Calculated properties

Within rev-vdW-DF2, subsurface interstitial O under the Ru/Si-terminated CsCl-type RuSi(110) surface (9.6 O/nm² adlayer (7 per cell), weakest-bound atom placed in its most stable position 2.15 to 4.3 Å beneath the surface, all others adsorbed) (remark: this method missed its lab check on pure metals; the layer reconstructs the surface, and other reconstructions may be lower; a whole plane shifted sideways, so it may depend on the slab's size; reference state: metastable, as a structure with another adatom moved lies lower) is found to have an energy referenced to oxygen adsorbed on the surface of 2.79 eV. Within rev-vdW-DF2, subsurface interstitial O under the Si/Ti-terminated C54-TiSi₂(131) surface (axes a < b < c, the most weakly bound atom of an adsorbed layer of 5.4 O atoms/nm² (4 per cell), with the others left on the surface, most stable site 2.15 to 4.3 Å deep) (remark: this method missed its lab check on pure metals) is found to have an energy referenced to oxygen adsorbed on the surface of 2.51 eV. subsurface interstitial O under the Rh(111) surface (the most weakly bound atom of an adsorbed layer of 14.2 O atoms/nm² (8 per cell), with the others left on the surface, most stable site 2.15 to 4.3 Å deep) was studied in rev-vdW-DF2 (remark: this method missed its lab check on pure metals), where its energy referenced to oxygen adsorbed on the surface equals 1.81 eV.